First-principles data

| compound | case | functional | remark | net Bader charge of the zinc atom in the ground state [e] | final-state Bader charge of Zn, including the core-hole charge [e] |
|---|---|---|---|---|---|
| fluorinated w-ZnO(10-10), 11.9 F nm⁻² | surface Zn atom (bonded to F and 2 O, and to Cl of the adsorbate; 1.0 Å below the adsorbate-free surface's top heavy atom) beside reacted BCl3 (split into BCl2 (on O) and Cl (on Zn)), coverage 0.75 × 10¹⁴ cm⁻² | r2SCAN on r2SCAN+rVV10 geometries | the surface is metastable, as it has a lower form; other products may be lower | 1.30 | 1.87 |
| bare zinc-blende ZnS(110) | surface Zn atom (bonded to 3 S, and to Cl and Hf of the adsorbate; 0.5 Å below the adsorbate-free surface's top heavy atom) beside intact adsorbed HfCl4, coverage 0.82 per nm² | r2SCAN on r2SCAN+rVV10 geometries | - | 0.94 | 1.44 |